Calculated properties

Q: What does harmonic transition-state theory on rev-vdW-DF2 give for the F-transfer step from adsorbed CF₂ to the Ir(100) surface, CF₂* → CF* + F* (remark: this method missed its lab check on barriers)?
A: The log₁₀ of the forward rate constant k_f (s⁻¹) at 200 °C is 8.4, the log₁₀ of the forward rate constant k_f (s⁻¹) at 300 °C is 9.2, the log₁₀ of the forward rate constant k_f (s⁻¹) at 400 °C is 9.8 and the log10(k_rev/s⁻¹) at 300 °C, per site at unit coverages is 3.1.